With r2SCAN+rVV10, we obtain for C13H10BrN3O (#2) a quadrupole coupling size (Br) of 568 MHz and a highest NQR line (Br) of 284 MHz.